Calculated properties

| compound | symmetry | system | functional | remark | result |
|---|---|---|---|---|---|
| Ru4Sr2Si2AsP | Amm2 | - | DFT-PBEsol | doubtful: it relaxed to a cell whose proportions differ from the given one's by over 8% | E_f -0.77 eV per atom |
| LaCaNaBr6 | P3 | -2.25% biaxial strain in the (11-20) plane | DFT-PBEsol | - | strain energy 4.618 meV per atom; average in-plane stress (tensile positive) -1.202 GPa |
| AlGaSc2 | Pmma | - | MS2 | - | electronic DOS in a window of about ±0.2 eV centered on the Fermi energy 0.417 states/eV per atom |
| Sn2PbCdTe4 | P2/m | - | PET-OMAD-S (machine-learned potential) | - | G_VRH 19.36 GPa; Hill Young's modulus E_H 50.57 GPa; Poisson's ratio (Hill) 0.306; longitudinal wave velocity of the polycrystalline aggregate 3.092 km s⁻¹; v_t (polycrystal) 1.635 km s⁻¹; θ_D from elastic constants 174.0 K |
| CuPd2 | I4/mmm | - | MACE-MPA-0 (machine-learned potential) | - | volume per atom 14.4 Å^3/atom |
| Al2GaPAs2 | Imm2 | - | PET-OMAD-S (machine-learned potential) | - | E_f -0.42 eV per atom |
| SrTe2O6 | R3 | - | rVV10 | - | G_VRH 17.23 GPa; Hill Young's modulus E_H 45.28 GPa; elastic constant C11 65.22 GPa; elastic constant C12 46.69 GPa; elastic constant C13 18.46 GPa; elastic constant C33 70.91 GPa |
| ZnAuTi4C2 | P-6m2 | - | HISS | - | volume per atom 13.6 Å^3/atom |
| HfBi2CaO6 | R3 | -3.6% biaxial strain in the (0001) plane, other dimensions held | DFT (r2SCAN) | - | average in-plane stress (tensile positive) -11.83 GPa |
| IrTeI | P3m1 | - | PET-MAD-S 1.6+D3(BJ) (machine-learned potential) | - | E_f -0.31 eV per atom |
| PbSi3C3Sn | Pm | +2% biaxial strain in the (001) plane, other dimensions held | DFT-PBEsol | without LO-TO splitting | highest phonon wavenumber at q = 0 (without LO–TO splitting) 819 cm^-1 |
| AgLaBaS3 | Cmcm | - | hybrid DFT (HSE06) | - | unit cell dimension a 4.248 Å; unit-cell parameter b 13.80 Å; c-axis lattice parameter 10.80 Å; D_calc 5.041 g/cm3; average nearest-neighbor distance 2.702 Å; mean bond length at the Ag site for 4-fold coordination 2.555 Å |
| rock-salt ScS | Fm-3m | -2.25% uniaxial strain along [001], other dimensions held | SOGGA | without LO-TO splitting | highest phonon wavenumber at q = 0 (without LO–TO splitting) 383 cm^-1 |
| Mg2Ba2SeS3 | Pmm2 | +1% uniaxial strain along [001] | DFT (r2SCAN) | - | unit cell dimension a 4.271 Å; unit-cell parameter b 5.085 Å; c-axis lattice parameter 9.728 Å; D_calc 3.917 g/cm3; average nearest-neighbor distance 2.707 Å; min. Mg–1NN distance 2.495 Å |
| LaH2Br | R-3m | at 3 GPa | HSE06+D3 | - | theoretical minimum direct band gap 3.622 eV |
| CsInBr2 | R-3m | +2.25% biaxial strain in the (0001) plane | B1WC | - | theoretical minimum direct band gap 3.756 eV; strain energy 1.387 meV per atom; average in-plane stress (tensile positive) 0.308 GPa |